Task: estimate the SOGGA result for trigonal TaV<sub>5</sub> (No. 164).
Answer: cell volume per atom 13.7 Å³/atom

Task: estimate the DFT (r2SCAN) result for tetragonal Rh<sub>6</sub>SbTa (No. 123) (2:2 superlattice).
Answer: cell volume per atom 14.8 Å³/atom

Q: What does HSE06+D3(BJ) give for monoclinic Se<sub>4</sub>SnTi (No. 12)?
A: The calculated bandgap is 0.00 eV.

Q: What does DFT-PBEsol give for monoclinic CoFe<sub>3</sub>NiPd (No. 6)?
A: The cell volume per atom is 11.7 Å³/atom.

Task: estimate the DFT-PBEsol result for tetragonal Cu<sub>4</sub>GaInMnZn (No. 99) (2:2 superlattice).
Answer: cell volume per atom 13.4 Å³/atom

Q: What does r2SCAN+D3(BJ) give for monoclinic GeS<sub>2</sub>Se<sub>2</sub>Si (No. 12) (1:1 superlattice)?
A: The mass per unit volume is 3.329 g/cm³, the average nearest-neighbor distance is 2.229 angstrom, the length of lattice vector a is 11.09 angstrom, the cell parameter along the b axis is 5.832 angstrom, the length of lattice vector c is 11.01 angstrom and the lattice angle β of the conventional cell is 115.3 degrees.

Q: What does rSCAN give for NbB2 (R-3m)?
A: The calculated bandgap is 0.00 eV.
Experiment gives NbB2 (phase not stated) a band gap of 0 eV (metallic, no gap).

Q: What does LAK give for orthorhombic GePd<sub>2</sub>SiTi<sub>2</sub> (No. 26) (4:4 superlattice) (remark: doubtful: it includes the strain energy of another functional's geometry)?
A: The formation enthalpy is -0.66 eV/atom.

Task: estimate the optB88-vdW result for tetragonal CaGeN (No. 129).
Answer: formation enthalpy -0.83 eV/atom

Task: estimate the WC result for tetragonal Hf<sub>2</sub>Sn (No. 139) (remark: doubtful: it includes the strain energy of another functional's geometry).
Answer: formation enthalpy -0.36 eV/atom

Task: estimate the DFT-PBEsol result for Ti2Cu5Ni5 (Pmmm) (1 + 1 superlattice).
Answer: formation enthalpy -0.18 eV/atom

Task: estimate the PET-OMAD-S (machine-learned potential) result for MgAgAs (P4/nmm).
Answer: formation enthalpy -0.31 eV/atom

Q: What does hybrid DFT (HSE06) give for monoclinic As<sub>2</sub>LaTe<sub>2</sub>Y (No. 11) (2:2 superlattice) (remark: doubtful: it includes the strain energy of another functional's geometry)?
A: The formation enthalpy is -1.40 eV/atom.

Task: estimate the DFT (r2SCAN) result for monoclinic Hf<sub>4</sub>V (No. 12).
Answer: formation enthalpy 0.08 eV/atom

Task: estimate the DFT (r2SCAN) result for orthorhombic Ni<sub>2</sub>Pd<sub>2</sub>Si (No. 65) (3:3 superlattice).
Answer: calculated bandgap 0.00 eV

Q: What does B1WC give for trigonal BrClCu<sub>2</sub>I<sub>2</sub>Na<sub>2</sub> (No. 156) (2:2 superlattice)?
A: The calculated bandgap is 2.49 eV.